Simulation summary

- substrate-free ZrO2 film with a thickness of 12 cation layers, cut parallel to the (011) plane of the polar Pca21 crystal, polar axis along c, clean surfaces, labeled by the as-cut polarization: r2SCAN+rVV10 (remark: not checked against measurements; the film left that phase as it relaxed, and what it became depends on the search) average bond length of 3-fold coordinated O at the positive polar surface 2.16 Å, mean Bader charge q_B of μ_3-O at the surface on the positive side of the polarization -1.32 e
- substrate-free HfO2 film with a thickness of 8 cation layers, cut parallel to the (011) plane of the polar Pca21 crystal, polar c axis, 37 Å² surface cell with 3 H2O adsorbed per face and 1 H⁺ moved from the P+ face to the P− face: r2SCAN+rVV10 (remark: not checked against measurements) average bond length of 3-fold coordinated O at the positive polar surface 2.10 Å, mean Bader charge q_B of μ_3-O at the surface on the positive side of the polarization -1.31 e, mean metal–OH distance for OH bonded to 1 metal atom at the positive polar face 2.06 Å, mean atoms-in-molecules (AIM) charge of OH linked to 1 cation on the positively poled face -0.68 e, ⟨d(M–OH)⟩ for μ_2-OH on the P+ face 2.15 Å, ⟨q_Bader⟩ for OH coordinated by 2 cations on the positive polar face -0.69 e
- substrate-free Hf0.5Zr0.5O2 film with a thickness of 6 cation layers, cut parallel to the (001) plane of the polar Pca21 crystal, polar axis c, Hf and Zr in alternate planes, with 2 × (O added as a peroxide) on each face per 26 Å² cell, faces named by its polarization as cut: r2SCAN+rVV10 (remark: not checked against measurements; the film left that phase as it relaxed, and what it became depends on the search) average bond length of 3-fold coordinated O at the positive polar surface 2.06 Å, mean Bader charge q_B of μ_3-O at the surface on the positive side of the polarization -1.27 e, average bond length of 4-fold coordinated O at the positive polar surface 2.23 Å, mean Bader charge q_B of μ_4-O at the surface on the positive side of the polarization -1.34 e, mean bond length of peroxide O bound to 2 cations (at the polarization's positive face) 2.21 Å, mean Bader charge of peroxide O bound to 2 cations (at the polarization's positive face) -0.67 e